Computed values

According to transition-state theory on r2SCAN+rVV10, the reaction [C6H6N]* + HfCl4 → Cl* + [C6H6N]HfCl3 at a full inhibitor layer of aniline (bound by aniline → C6H6N* + ½ H2; 4.3 per nm²) on bare (110) face of NiAl (0.92 nm² surface unit cell, gas-phase pressure of 10 Pa) (remark: not checked against measurements; a lower path may exist; from a constrained structure, not a true saddle; with estimated vibrations) has a lg(r_net / s⁻¹) per site, competing pathways excluded, T = 150 °C of -18.9, a lg(r_net / s⁻¹) per site, competing pathways excluded, T = 250 °C of -15.3 and a lg(r_net / s⁻¹) per site, competing pathways excluded, T = 350 °C of -12.9.
According to ωB97M-V/SMD//B3LYP-D4 with no outer waters, [FeI(H2O)5]²⁺(aq) (octahedral structure, 2S + 1 = 6) has a HOMO energy level (E_HOMO) of -9.710 eV, a lowest virtual orbital energy εL (possibly a diffuse state) of -2.451 eV, a solvation free energy (continuum model) of -976.6 kJ mol⁻¹ and a dipole moment relative to the centre of mass of 24.44 D.
According to transition-state theory on ωB97M-V//r2SCAN+rVV10, HfCl4 adsorbed on a full inhibitor layer of 3-hexyne (bound by hexyne + H* → C6H11*; 2.5 per nm²) on amorphous HfO2 with 6.7 OH/nm² (1.19 nm² surface unit cell, gas-phase pressure of 10 Pa) (remark: not checked against measurements; one patch of a glass that a learned potential made; with estimated vibrations) has a log10 θ_mol,eq (fractional, non-reactive) at 250 °C of 0.0.
At the ωB97M-V/SMD//B3LYP-D4 level, the aqueous cleavage of the Zn-O bond of Zn(OH)(H2O)2-OZn(OH)(H2O)2 (a cluster model of an oxide of In, Ga, Zn or Sn, such as IGZO or ITO) by H2O2 (keeping its O-O bond) (3 extra explicit H2O, [etchant] = 1 M, incoming ligand coordinates to the metal first) (remark: this method missed its lab check; includes the metal's uptake of water; the metal may hold too few waters; forms with a further bridge, which can be much lower, were left out) shows a G(reactant complex) − G(separated reactants) at 25 °C of -6.5 kJ mol⁻¹, a free energy of activation from the separated reactants to the first transition state at 25 °C (Zn–O bond formation with 2 hydrogen transfers) of 10.7 kJ mol⁻¹, a Gibbs free energy of the intermediate (bond intact, new non-water ligand on the metal) relative to the separated reactants at 25 °C of 2.1 kJ mol⁻¹, a Gibbs energy of the Zn–O cleavage transition state (TS2) at 25 °C measured from the reactants at infinite separation of 21.7 kJ mol⁻¹ and a Gibbs free energy change from the separated reactants to the product complex at 25 °C of 11.7 kJ mol⁻¹.
At the RPBE level, Al grain-boundary self-diffusion along the Σ9(221)[1-10] symmetric tilt boundary of fcc Al (remark: the same calculation in r2SCAN missed its lab check) shows a formation energy of an Al vacancy, E_f^vac of 0.45 eV and an energy required to form an Al self-interstitial of 0.63 eV.
According to PBEsol + Landauer transport, the L12 Al3Sc(111) / 8.1 N atoms per nm² / L12 Al3Sc(111) junction (listed from the bottom up, close-packed rows parallel, the two leads aligned) (remark: the same calculation in r2SCAN missed its lab check on sharp joins of pure metals; an idealized interface; a lower structure may exist) has a resistance–area product (RA) of 2.35 fΩ m², an average electron reflection coefficient of 55.9 % and a Landauer conductance per unit area of 0.2385 ×10¹⁵ S/m².
According to r2SCAN-D4//ωB97X-D3(BJ), O⁻ formation from gaseous ScOCl by electron-induced ion-pair dissociation, leaving ScCl⁺ (remark: not checked against measurements) has a thermochemical threshold at 0 K of 12.25 eV.
At the r2SCAN-D4/SMD//B3LYP-D4 level, the aqueous cleavage of the Hf-O bond of Hf(OH)3-OHf(OH)3 (a cluster model of HfO2) by water (helped by NH3) (3 further explicit waters, etchant at 1 mol/L, hydrolysis) (remark: this method missed its lab check; the change with temperature is unreliable; the metal has fewer neighbors than in many solids, so may react far more easily than its film; the metal may hold too few waters; ωB97M-V's barriers on metals are below measured ones; forms with a further bridge, which can be much lower, were left out) shows a log10 of the Eyring rate constant per bond (s⁻¹) at 80 °C and 1 M etchant of 4.9.
According to HSE06 on r2SCAN+rVV10 geometries, layered hexagonal (held flat) Al0.75Sc0.25N with Ga on 50% of the cation sites (stress-free, one quasi-random Ga24Sc12Al12N48 cell) (remark: this method missed its lab check) has a computed bandgap (counting any defect levels) of 3.2 eV.
At the optB88-vdW//rev-vdW-DF2 level, the reaction Rh(CH2CHCCH2)(Cp)* → Rh(Cp)* + CH2CHCCH2* on Rh(211) (remark: this method puts whole depositions too far uphill) shows a reaction energy for separately adsorbed reactants and products of -0.19 eV.
At the HSE06 + Boltzmann transport with a constant relaxation time level, NiCaGe2 (space group Cmcm, #63) (r2SCAN-relaxed structure, c < a < b) (remark: the same calculation in r2SCAN missed its lab check on Hall coefficients for a constant mean free path; a component's sign depends on the scattering that is assumed) shows an ordinary RH (B ∥ a, B → 0, 295 K) of 2.67 ×10⁻¹⁰ m³/C, a low-field ordinary Hall constant at 295 K for a field applied along the b direction (positive if hole-like) of 0.421 ×10⁻¹⁰ m³/C, a RH (ordinary, B → 0, B ∥ c, T = 295 K, negative if electron-like) of 0.975 ×10⁻¹⁰ m³/C and an ordinary Hall coefficient R0 in the weak-field limit at 295 K, averaged over directions (negative for electron-like carriers) of 1.36 ×10⁻¹⁰ m³/C.
At the r2SCAN level, an O atom (bonded to 2 In and 2 Zn at 2.02 to 2.20 Å) in amorphous oxide with a metal composition of In:Ga:Zn = 5:1:6 (non-defective cell, melt-quench realization 4) (remark: such values missed their lab check; a learned potential made the glass) shows an oxygen-17 quadrupolar coupling C_Q of -3.41 MHz and a quadrupolar asymmetry of 0.45.
According to LDA on r2SCAN+rVV10 geometries, 180° domain wall on (010) in ferroelectric orthorhombic Pca2_1 Hf0.5Zr0.5O2 with Al substituted for Hf at the wall (for a defect in the -1 charge state at (0, 0, 0) of the nonpolar parent cell, one per 53 Å² of Pbca-like wall, tetragonal distortion inverted, polar layers in registry, cation layers alternating along c) (remark: not checked against measurements; uncorrected for its images' field, which can attract the wall) has an Eb to the domain wall (positive if attractive) of 0.011 eV and a defect energy offset between the two domains, magnitude of 0.003 eV.
At the r2SCAN+rVV10 level, a free-standing (001) film of 6 cation layers cut from polar orthorhombic (Pca21) HfO2 (polar axis c, 1×2 cell, with 2 × (OH⁻ added on the positive face and H⁺ added on the negative face), doped with 2 Sc for Hf and 1 O vacancy per 52 Å² cell, dopants in the outermost cation layer at the polarization's negative face) (remark: not checked against measurements) shows a solution energy (taking up bixbyite Sc2O3 and giving off monoclinic HfO2) of -0.325 eV per Sc.
At the ωB97M-V//ωB97X-D3(BJ) level, Cl⁺ elimination from WCl5(NCO)⁺ in vacuum to yield WCl4(NCO) (remark: not checked against measurements; far from the other functionals) shows a dissociation energy at 0 K of 4.95 eV.
At the PBE0-D3(BJ)//ωB97X-D3(BJ) level, the gas-phase dissociative electron attachment e⁻ + GeMe3F → GeMe3⁻ + F (remark: not checked against measurements) shows a thermochemical threshold at 0 K of 4.50 eV.
According to r2SCAN+rVV10, bis(ethylcyclopentadienyl)ruthenium adsorbed on a full inhibitor layer of pyridine (bound by pyridine → C5H4N* + ½ H2; 4.5 per nm²), less one molecule per cell, on bare (100) face of TiN (lateral cell area: 1.78 nm²) (remark: not checked against measurements; its electronic state is in doubt) has an adsorption energy of the intact molecule, negative when bound of -0.66 eV.
According to r2SCAN + transition-state theory, interstitial H in amorphous Ga-Zn-O with an Ga/Zn atomic ratio of 5/1 (174-atom cell, configuration 6) (remark: a learned potential made the glass; not checked against measurements) has a proton-to-deuteron diffusion coefficient ratio at 100 °C of 3.6, a proton-to-deuteron diffusion coefficient ratio at 200 °C of 2.4, a proton-to-deuteron diffusion coefficient ratio at 300 °C of 1.9 and a proton-to-deuteron diffusion coefficient ratio at 400 °C of 1.7.
According to r2SCAN, the Lu adatom on Al-terminated L12 Al3Lu(110) (ideal surface with the energetically preferred termination) (remark: not checked against measurements; its lowest form is Lu on Al's site plus Al adatom; a lower path may exist; uses lower magnetic states in which it wasn't relaxed; this ideal face wouldn't be stable in equilibrium) has a hTST prefactor for jumps in the [001] direction of 17 THz and an absolute value of the imaginary vibrational frequency at the transition state, along [001] of 1.8 THz.
According to r2SCAN on r2SCAN+rVV10 geometries, a C atom (bonded to 3 H and Al; C-Al 1.97 Å) of intact adsorbed AlMe2Cl on amorphous InGaZnO4 with 6.9 OH groups/nm² (adsorbate coverage of 0.86 per nm²) (remark: one small patch, and a learned potential made the glass; the surface is metastable, as it has a lower form; a bond of the surface opens) has a ground-state q_Bader(C) of -0.75 e, a Bader charge on C in the core-hole state, including the charge of the hole of -1.35 e and an increase in the adsorbate's Bader electron population with the core hole (an overestimate of the charge transfer) of 0.10.
At the PBE0-D3(BJ)//ωB97X-D3(BJ) level, the gas-phase dissociative ionization e⁻ + ZrCl4(AsH3) → ZrCl4⁺ + AsH3 + 2 e⁻ (remark: not checked against measurements) shows a thermochemical threshold at 0 K of 11.45 eV.
At the HSE06 level, a regular Ga-O bond near the interface of amorphous Al2O3 on β-Ga2O3(-201) (1.8 Å into the β-Ga2O3 from interface 1, total charge 0, reaction: Ga-O + H2 → Ga-H + H-O) (remark: one path at one site in one model; the products have a lower arrangement; not checked against measurements) shows a final-state energy relative to the isolated neutral site and gas-phase H2 of 3.11 eV.
According to PBEsol ΔSCF on r2SCAN geometries, the Si-N pair (Si_Ge–N_Ge) in alpha-Ge (at the measured lattice, charge -1, atom: Si with 1 N at 1.77 Å and 3 Ge at 2.40 to 2.50 Å, part of the defect) (remark: such values missed their lab check; one k-point can split like atoms by about 0.3 eV; the frozen core may make Si's shifts 10 to 20% too large) has a Si 2p XPS chemical shift vs. Si on the Ge site (q = 0) of 0.39 eV.
At the r2SCAN+rVV10 level, antipolar o-Hf0.5Zr0.5O2 (Pbca) with 6.25% Y cation substitution compensated by 1.56% vacancies on the O sublattice (Hf15Zr15Y2O63 SQS supercell, one configuration, matched to the polar phase's (001) plane at -2% biaxial strain, own lowest-energy orientation) (remark: not checked against measurements) shows a relative energy with respect to the ferroelectric Pca2_1 film of -43.5 meV per formula unit.